Calculated properties

Q³ α-cristobalite SiO2(101) surface (4.9 SiOH nm⁻²), band of the Si-O stretch of OH bonded to Si (mixed with the motion of the slab's own bonds; bend of OH bonded to Si; the higher in wavenumber of 2 such; 3 modes per cell) at the reacting site before the step O-SiMe3* + [AlMe2(OiPr)]2 → O-Al2Me3(OiPr)2* + SiMe4 (earlier: SiMe3(NMe2) binds at O-H and loses NMe2 as HNMe2), 1.6 nm² supercell; GGA-PBEsol; average interatomic distance in the bonds that stretch 1.637 Å